Crystal, System, Functional, Remark, Binding energy (positive if bound) relative to interstitial H 4.9 Å into the GaN (Fermi level at the CBM of GaN) [eV]
"Ga DB (N_3 back-bonds) with added H, Si₃N₄ on polar GaN, near-interface", "0.6 Å from the Si₃N₄/Ga-face GaN(0001) interface (interface 1), on the GaN side", HSE06, one site in one model; the defect moves or rebonds away from this site; a lower structure may be missing; not checked against measurements, 1.99